DFT results

Formula	System	Functional	Remark	Result
3-layer MoSe2 slab in the AbA-CaC-AcA stacking configuration	stacking listed bottom to top, anions in uppercase	DFT (LDA)	not checked against measurements	van der Waals gap between the facing atomic planes of layers 1 and 2 from the bottom 3.046 Å; van der Waals gap between the facing atomic planes of layers 2 and 3 from the bottom 3.049 Å
stack of α-In2Se3-type In2S3 (fourfold side up), α-In2Se3-type In2S3 (fourfold side up) and α-In2Se3-type In2S3 (fourfold side down) (bottom to top) in AcBbA BaCcB CaAbC stacking	stacking listed bottom to top, anions in uppercase	rev-vdW-DF2	not checked against measurements; rough, as the gap is nearly or fully closed	van der Waals gap between the facing atomic planes of layers 1 and 2 from the bottom 2.974 Å; van der Waals gap between the facing atomic planes of layers 2 and 3 from the bottom 2.954 Å
a 4-layer stack of WSe2 in AbA BcB CaC AbA stacking	sites lettered from the bottom, anions in capitals	rev-vdW-DF2	not checked against measurements	van der Waals gap between the facing atomic planes of layers 1 and 2 from the bottom 3.183 Å; van der Waals gap between the facing atomic planes of layers 2 and 3 from the bottom 3.183 Å; van der Waals gap between the facing atomic planes of layers 3 and 4 from the bottom 3.183 Å
1L-MoSe2/1L-WSe2/1L-MoSe2 (AbA BaB AbA)	anion positions in capital letters, lowest plane first, strained to remove the lattice mismatch	optB86b-vdW	not checked against measurements	van der Waals gap between the facing atomic planes of layers 1 and 2 from the bottom 3.180 Å; van der Waals gap between the facing atomic planes of layers 2 and 3 from the bottom 3.180 Å
4-layer stack of InSe in AbbA BccB CaaC AccA stacking	stacking listed bottom to top, anions in uppercase	r2SCAN+rVV10	-	van der Waals gap between the facing atomic planes of layers 1 and 2 from the bottom 3.120 Å; van der Waals gap between the facing atomic planes of layers 2 and 3 from the bottom 3.114 Å; van der Waals gap between the facing atomic planes of layers 3 and 4 from the bottom 3.166 Å
5-layer stack of BN in Ab Bc Ca Ab Bc stacking	stacking listed bottom to top, anions in uppercase	optB86b-vdW	not checked against measurements	van der Waals gap between the facing atomic planes of layers 1 and 2 from the bottom 3.258 Å; van der Waals gap between the facing atomic planes of layers 2 and 3 from the bottom 3.250 Å; van der Waals gap between the facing atomic planes of layers 3 and 4 from the bottom 3.250 Å; van der Waals gap between the facing atomic planes of layers 4 and 5 from the bottom 3.258 Å
stack of α-In2Se3-type Ga2Se3 (fourfold side down), α-In2Se3-type Ga2Se3 (fourfold side down) and α-In2Se3-type Ga2Se3 (fourfold side up) (bottom to top) in AbBcA BaAcB AcBbA stacking	stacking listed bottom to top, anions in uppercase	rev-vdW-DF2	not checked against measurements; rough, as the gap is nearly or fully closed	van der Waals gap between the facing atomic planes of layers 1 and 2 from the bottom 3.162 Å; van der Waals gap between the facing atomic planes of layers 2 and 3 from the bottom 3.026 Å
a stack of MoS2, WS2 and WS2 (bottom to top) in AbA BcB CbC stacking	sites lettered from the bottom, anions in capitals, strained to a common lattice	DFT (LDA)	not checked against measurements	van der Waals gap between the facing atomic planes of layers 1 and 2 from the bottom 2.918 Å; van der Waals gap between the facing atomic planes of layers 2 and 3 from the bottom 2.946 Å